First-principles data

r²SCAN+rVV10 gives Sr2SnTe4 (space group Ama2, #40) a hole mass along the b-axis of 0.85 m₀, a hole effective mass along a of 0.90 m₀ and a hole effective mass along c of 2.6 m₀. r2SCAN predicts that Na3Y2PuS6 (space group C2/m) has a hole eff. mass (11° from [10−1]) of 44 m₀. r²SCAN+rVV10 gives GaCl2F (space group Pnna, #52) a hole effective mass along a of 1.4 m₀ and a hole mass along the b-axis of 3.0 m₀. r²SCAN+U+rVV10 gives Na2Co2(C2O4)3·2H2O (space group P21/c) a m_h* (10° from a) of 17 m₀ and a hole effective mass at 10° from the normal to the ab plane of 41 m₀. r²SCAN+rVV10 predicts that TlAcI (space group P-3m1) has an ab-plane hole mass of 0.55 m₀ and a hole effective mass along c of 0.81 m₀. r²SCAN+rVV10 gives C6H6LaNO8S (space group P-1, #2) a m_h at 5° to [001] of 7.3 m₀ and a m_h* (2° from a) of 9.8 m₀. r²SCAN+rVV10 predicts that NaTlOsCl6 (space group C2, #5) has an effective hole mass along a direction tilted 7° from the normal to the b–c plane of 2.3 m₀, a m_h at 7° to [001] of 7.2 m₀ and a hole mass along the b-axis of 8.5 m₀. r2SCAN predicts that RaZrV2O8 (space group P-3m1, #164) has an ab-plane hole mass of 1.5 m₀.